Simulation summary

compound	symmetry	functional	remark	ΔE_mix vs. Cmm2 TaNbW2O8 and Cmm2 TaNbW2S8 [meV/atom]
TaNbW2S2O6	No. 8	PET-MAD-S 1.6 (machine-learned potential)	doubtful: the cell and its end members may not have kept one structure	171.0